Al7P3As3Sb [R3m] by PET-MAD-S 1.6 (machine-learned potential) → formation enthalpy -0.58 eV per atom
NaCd2InSe3S [Cm] by HSE06 → formation enthalpy -0.84 eV per atom
CuPt4 intermetallic [I4/m], +0.8% biaxial strain in the (001) plane by PET-MAD-S 1.6 (machine-learned potential) (remark: without LO-TO splitting) → top zone-centre optical mode 177 cm-1
palladium nickel telluride PdNiTe4 [P2/m] by HSE06+D3(BJ) → near-Fermi-level density of states (DOS, window half-width ≈ 0.4 eV) 0.402 states/eV per atom
niobium tungsten molybdenum silicide NbWMo2Si8 [P4/mmm] by PBEsol → bulk modulus 213 GPa
CsCuSe [Cmcm], -2.4% uniaxial strain along [100] by PBEsol (remark: without LO-TO splitting) → top zone-centre optical mode 338 cm-1
cesium rubidium hafnium bromide CsRbHfBr6 [I-4] by TM (remark: doubtful) → harmonic average of the effective mass of holes over crystal directions 1.170 mₑ, Rb2HfBr6–Cs2HfBr6 mixing energy (I4/m endmembers as reference) 1.319 meV per atom
LiSc2TaO6 [R3], +2.25% biaxial strain in the (0001) plane, other dimensions held by PBEsol → frequency of the lowest Γ-point optical mode (negative values denote imaginary frequencies) 141.9 cm-1
CaZnOTe [P63mc] by r2SCAN → isotropic average of the lattice thermal conductivity tensor at room temperature 4.263 W m-1 K-1, in-plane (⊥ c) lattice thermal conductivity at room temperature 5.018 W m-1 K-1, lattice thermal conductivity κL along c at room temperature 2.753 W m-1 K-1, lattice thermal conductivity (κxx + κyy + κzz)/3 at room temperature with one isotope per element 4.343 W m-1 K-1
hcp zinc, started as Cmcm by PBEsol → basal-plane resistivity scaling figure of merit (ρ0λ) 10.27 10⁻¹⁶ Ω m², ρ0 × λ (∥ c) 7.378 10⁻¹⁶ Ω m², E − E_hcp 0.00 meV per atom
B2NP [I-42d] by PBEsol on HSE06 bands + SOC → mobility of holes parallel to the basal plane at room temperature 118.7 cm² V⁻¹ s⁻¹, c-axis hole mobility at room temperature 124.3 cm² V⁻¹ s⁻¹, average μh in the strain plane at room temperature 118.7 cm² V⁻¹ s⁻¹, mobility of holes along the normal to the strained plane at room temperature 124.3 cm² V⁻¹ s⁻¹
MgBeZn4Se2Te4 [Cm] by HSE06 → computed bandgap energy 2.48 eV